Calculated properties

r²SCAN gives the (11-20) surface of GaAl2N3 in P-3m1 (7.3 Å film) a surface energy σ of 3.02 J/m^2.

PBEsol gives the (11-20) In2CTe surface in No. 160 (7.9 Å thick) a surface energy σ of 0.53 J/m^2.

revPBE+D3(BJ) predicts that the (11-20) surface plane of silver subfluoride (Ag2F) (7.4 Å thick) (remark: doubtful: it includes the strain energy of another functional's geometry) has a surface energy σ of 1.21 J/m^2.

MACE-MPA-0 (machine-learned potential) predicts that the (11-20) ordered Ge0.5SiSn0.5C surface in No. 156 (5.3 Å thick) has a surface energy σ of 0.93 J/m^2.

optB88-vdW gives the (110) intermetallic MnFeNi2 surface in No. 47 (8.3 Å thick) (remark: doubtful: it includes the strain energy of another functional's geometry) a surface energy σ of 2.32 J/m^2.

PBE predicts that the (0001) Ni3Ti-type HfPd3 surface (20.9 Å thick) has a surface energy σ of 1.52 J/m^2.

PET-MAD-S 1.6 (machine-learned potential) gives the (100) surface plane of HfMoO5 (hafnium molybdenum oxide) in No. 31 (7.7 Å thick) a surface energy σ of 0.35 J/m^2.

PBE predicts that the (110) L10 NiPt surface in No. 123 (9.6 Å thick) has a surface energy σ of 2.05 J/m^2.

CHGNet 0.3.0 (machine-learned potential) gives the (0001) intermetallic Pb3Sn surface in No. 194 (14.1 Å thick) a surface energy σ of 0.17 J/m^2.

rSCAN predicts that the (100) BaCdAsF surface in No. 129 (4.4 Å thick) (remark: doubtful: it includes the strain energy of another functional's geometry) has a surface energy σ of 0.63 J/m^2.

r²SCAN gives the (001) rock-salt potassium chloride surface (9.4 Å thick) (remark: doubtful: it includes the strain energy of another functional's geometry) a surface energy σ of 0.15 J/m^2. Experimentally, it has a surface energy of 0.11 J/m² (single crystal, (001) face, 298 K, in air, cleavage).

PET-OMat-S (machine-learned potential) gives the (100) surface plane of Co2NiSi6 (cobalt nickel silicide) in No. 71 (5.6 Å thick) a surface energy σ of 1.58 J/m^2.